Formula & Space group & Case & Functional & Remark & Result \\
\hline
short-circuited RuAl(001)/wz-Ga$_{0.67}$Sc$_{0.33}$N(0001)/RuAl(001) heterostructure with each electrode terminated by its Ru plane & - & 8 cation planes thick, ordered alloy with zigzag chains of the rarer cation, CsCl-type RuAl strained to fit the film, single domain & PBEsol on r²SCAN+rVV10 geometries & not checked against measurements; an interface reacted & out-of-plane electric field in the film (negative if it opposes the polarization) -2.9 MV/cm \\
ZrN & Fm$\bar{3}$m, no. 225 & isolated [100] wire in vacuum, 1.03 nm in diameter,, 32 atoms per unit cell, composition Zr$_{16}$N$_{16}$ & DFT (r2SCAN) & - & share of the bulk's bonds lost in the ideal cut (bonds of up to 2.75 Å) 17 %; share of undercoordinated atoms in the ideal cut 75 % \\
α-cristobalite SiO$_{2}$(101) with a single-silanol density of 4.9 nm⁻² & - & band of the O-H stretch of weakly hydrogen-bonded OH bonded to Si (the higher in wavenumber of 2 such; 2 modes per cell) at the reacting site before the step O-H* + BCl3 → O-BCl2* + HCl, supercell cross-section 1.6 nm² & DFT (PBEsol) & not checked against measurements & infrared intensity (per cell, field normal to the surface) 3.4 km/mol \\
Br-covered RuAl(110) (1.0 Br/nm² on the terrace) & - & etch step *RuBr + *Br → RuBr2(g) (the Ru is an adatom, and takes Br from the terrace), 1.00 nm^2 surface supercell & r²SCAN+rVV10 & not checked against measurements; its electronic state is in doubt; r2SCAN+rVV10's magnetism here may be an artefact & reaction energy (to the adsorbed products, before desorption) 0.22 eV \\
Br/InP(110) with 12.2 Br atoms nm⁻² adsorbed on the originally clean surface & - & 1.47 nm^2 surface supercell & r²SCAN+rVV10 & a rebuilt layer, which a real surface needn't reach; from a provisional projection & mean ICOHP of the intact back bonds to P before the modification (surface In bonded to 1 Br of the added atoms) -4.33 eV; mean ICOHP of the intact back bonds to P after the modification (surface In bonded to 1 Br of the added atoms) -4.12 eV \\
zinc-blende ZnS(110), with one H2S for each top Zn, a third of them split into SH and H & - & surface S atom (bonded to H and Zn, and to Zn of the adsorbate; 0.1 Å below the adsorbate-free surface's top heavy atom; one of 2 alike) beside the adsorbed product of the step S-H* + ZnEt2 → S-ZnEt* + C2H6, coverage 0.82 per nm² & PBEsol ΔSCF on r²SCAN+rVV10 geometries & its lab check passed, but had no case like this; the surface is metastable, as it has a lower form; the product may have lower forms & core-level S 2p3/2 binding energy (from the vacuum level of the adsorbate-free surface, calibrated to one measured line) 167.04 eV; core-level S 2p3/2 binding-energy shift (relative to the substrate's own line) 0.57 eV \\
the gas-phase ligand exchange RhF6 + SiH3N(CH3)2 → Rh(N(CH3)2)F5 + SiH3F & - & - & ωB97M-V//ωB97X-D3(BJ) & not checked against measurements & activation enthalpy at 298 K (from separated reactants, quartet path) -199.4 kJ/mol \\
α-Al2O3 & R-3c & La on Al's site next to a vacancy of O, charge +2, atom: O with 5 Al at 1.90 to 2.21 Å, 2.0 Å from the defect & DFT (r2SCAN) & - & Bader charge of O (ground state) -1.70 e; change in the Bader charge of O (from the perfect crystal) -0.03 e \\